Q: What does DFT (r2SCAN) give for LuHfSn<sub>4</sub> [I4<sub>1</sub>md, no. 109]?
A: The net magnetization is 0.00 μB/atom.

Task: estimate the DFT (r2SCAN) result for LiAu3Bi3 [P63/m].
Answer: net magnetization 0.00 μB/atom